First-principles data

AuNa<sub>3</sub>S<sub>2</sub> (R-3c, #167) | r2SCAN | bulk modulus B 31 GPa